First-principles data

a learned potential, at 300 K with vibrations, on a structure that the potential relaxed and DFT didn't gives tetragonal CuGa$_{2}$Ti (P4/mmm) a MLIP atomic volume at 300 K with phonon contributions of 14.60 Å^3/atom.
r2SCAN+rVV10 predicts that AcAuBi2 (I4/mmm) has an atomic volume of 29.5 Å^3/atom.
DFT-r2SCAN predicts that tetragonal N$_{4}$ScTi$_{3}$ (I4/mmm) has an atomic volume of 9.9 Å^3/atom.
DFT-r2SCAN gives thallium indium disulfide-III (P6$_{3}$/mmc) a static ε$_{r}$ of 38.1. When TlInS2 (C2/c) is measured, the static permittivity is 16 (single crystal, along c, approximate, weakly dependent on temperature and frequency).
DFT-r2SCAN gives tetragonal BF$_{2}$LiO$_{3}$Ra$_{2}$ (P$\bar{4}$2$_{1}$m) a formation energy per atom of -3.16 eV per atom.
Boltzmann equation in PET-MAD, on a structure that the potential relaxed and DFT didn't predicts that O3-lithium cobaltate (temperature: 300) has a MLIP-BTE fraction of phonon thermal conductivity arising from intermode tunneling at 300 K of 1 %, a four-phonon scattering rate normalized to the total rate for heat-carrying phonons at 300 K (BTE with MLP force constants) of 15 % and a phonon mean free path at 50% cumulative lattice thermal conductivity at 300 K (BTE, machine-learning potential) of 22.6 nm.
DFT-r2SCAN predicts that tetragonal In$_{4}$PdPt (P4/mmm) has a ρ$_{calc}$ of 9.64 g cm⁻³, a signed distance to the hull of all other phases (positive above) of 5 meV per atom, a cohesive energy E$_{c}$ of 3.77 eV per atom and a Fermi-level density of states of 0.36 per eV per atom.
DFT-r2SCAN predicts that trigonal CaS$_{3}$Y$_{2}$ (P$\bar{3}$m1) has a computed band gap E$_{g}$ of 0.00 eV.
optB86b-vdW predicts that Mg2Al2Se5 (P-3m1) has a formation energy per atom of -1.05 eV per atom.
DFT-r2SCAN gives monoclinic neodymium dititanate (P2$_{1}$) (remark: without LO-TO splitting) a highest optical phonon frequency at Γ of 814 cm-1.
r2SCAN+rVV10 predicts that CsCuMg2Te3 (Ama2) has a formation energy per atom of -0.85 eV per atom.
DFT-r2SCAN predicts that trigonal CaH$_{2}$MgN$_{2}$ (P3m1) has an atomic volume of 10.8 Å^3/atom.
DFT-r2SCAN predicts that tetragonal In$_{3}$Pd$_{2}$Pt$_{4}$Y$_{3}$ (I4/mmm) has a flat-surface absorptance averaged over the solar spectrum of 28 %, a −Re(ε)/Im(ε) at a wavelength of 633 nm of 1.75, a reflectivity at 633 nm of 75 %, a light transmittance τ$_{v}$ of a layer of thickness 10 nm under daylight illumination of 58 %, a reflectivity difference ΔR between polarisations at λ = 633 nm of 3 points and a principal plasma energy ratio ħω_p,mid/ħω_p,max of 1.
HSE06, on the structure from r2SCAN, of the electrons alone, at long wavelengths gives monoclinic O$_{12}$Rb$_{4}$Re$_{2}$W (C2) an index of refraction calculated with HSE06 of 1.544 and a HSE06 birefringence of 0.005.
DFT-r2SCAN gives monoclinic CI$_{5}$Sc$_{4}$ (C2/m) a minimum plasma energy over polarizations of 0.30 eV, a flat-surface absorptance averaged over the solar spectrum of 75 %, a −Re(ε)/Im(ε) at a wavelength of 633 nm of 0.00, a reflectivity at 633 nm of 19 %, a light transmittance τ$_{v}$ of a layer of thickness 10 nm under daylight illumination of 72 % and a reflectivity difference ΔR between polarisations at λ = 633 nm of 14 points.
DFT-PBEsol gives hexagonal AlGaLi (P$\bar{6}$m2) an atomic volume of 16.9 Å^3/atom.
DFT-HSE06 gives tetragonal Cl$_{4}$K$_{2}$O$_{2}$Os (I4/mmm) a computed band gap E$_{g}$ of 3.22 eV.
r2SCAN+rVV10 predicts that trigonal HfPdTe$_{2}$ (P3m1) has an atomic volume of 27.7 Å^3/atom.
r2SCAN+U gives KNi2CoO6 (Cmcm) a directionally averaged isotopically pure lattice thermal conductivity κ$_{lat}$ at 300 K from the Boltzmann transport equation with r²SCAN+U of 38.72 W/(m K).
r2SCAN+rVV10 predicts that orthorhombic BrSrTe$_{2}$ (Cmcm) has an atomic volume of 31.5 Å^3/atom.
DFT-r2SCAN predicts that tetragonal Au$_{5}$In$_{4}$Li$_{5}$Zn$_{6}$ (I$\bar{4}$) has an atomic volume of 16.3 Å^3/atom.
DFT-r2SCAN predicts that LuScRh2 (Fm-3m) has a ρ$_{calc}$ of 10.07 g cm⁻³, a signed distance to the hull of all other phases (positive above) of 15 meV per atom, a cohesive energy E$_{c}$ of 5.84 eV per atom and a Fermi-level density of states of 0.30 per eV per atom.
DFT-HSE06 predicts that rhombohedral As$_{2}$SrTh (R$\bar{3}$m) has an atomic volume of 29.4 Å^3/atom.
DFT-PBEsol predicts that tetragonal InNaPd$_{4}$Si (P4/mmm) has a bulk resistivity at room temperature of 6.5 uOhm cm.